transition-state theory on rev-vdW-DF2//r²SCAN+rVV10 (no better than guessing on published processes) run on clean Ru(0001) versus clean amorphous HfO2, initial uptake of bis(ethylcyclopentadienyl)ruthenium with no inhibitor, precursor partial pressure 10 Pa (remark: this method missed its lab check on sticking probabilities; first steps on ideal surfaces, not a film's selectivity; one patch of a glass that a learned potential made; this approach missed its lab check on selectivity; uptake on Ru(0001) may be too high; uptake on bare HfO2 may be too low) finished: log10 of the uptake rate on Ru(0001) over that on bare HfO2 (250 °C) = 16.7, log10 of the uptake rate on Ru(0001) over that on bare HfO2 (350 °C) = 15.3